Calculated properties

Within PBEsol, a neutral Ni-on-Zn antisite in La2NiZnO6 [R-3] (40-atom cell) is found to have a mean outward shift of the defect site's first shell of neighbours of -0.093 Å and a largest shift of a host atom of 0.101 Å.
The neutral point defect Va_Br in Cs₂AgYBr₆ [Fm-3m] (30-atom host supercell) was studied in PBEsol, where its mean outward shift of the defect site's first shell of neighbours equals -0.870 Å and its largest shift of a host atom equals 1.574 Å.
The neutral point defect Va_Ga (site 3 of 3) in Ga₅BAs₆ [Pmm2] (24-atom host supercell) was studied in PBEsol, where its mean outward shift of the defect site's first shell of neighbours equals -0.317 Å and its largest shift of a host atom equals 0.326 Å.
A neutral O vacancy (site 3 of 6) in MgCd3Zn2O6 [P3m1] (36-atom cell) was studied in r2SCAN, where its mean outward shift of the defect site's first shell of neighbours equals -0.244 Å and its largest shift of a host atom equals 0.311 Å.